1. Sc4CuS2 [No. 63]: r²SCAN interband contribution to ε2 at 3 eV 7.3, interband contribution to ε2 at 5 eV 6.6
2. Pd5AlI2 [No. 139]: r2SCAN+rVV10 interband contribution to ε2 at 0.5 eV 30, interband contribution to ε2 at 0.75 eV 11, interband contribution to ε2 at 1 eV 9.7, interband contribution to ε2 at 1.25 eV 14, interband contribution to ε2 at 1.5 eV 17, interband contribution to ε2 at 2 eV 24
3. PdAu2 [No. 12]: r²SCAN interband contribution to ε2 at 3 eV 11, interband contribution to ε2 at 5 eV 4.9
4. MoPd9Cu2 [P4/mmm]: r²SCAN interband contribution to ε2 at 0.5 eV 122, interband contribution to ε2 at 0.75 eV 84, interband contribution to ε2 at 1 eV 67, interband contribution to ε2 at 1.25 eV 52, interband contribution to ε2 at 1.5 eV 39, interband contribution to ε2 at 2 eV 26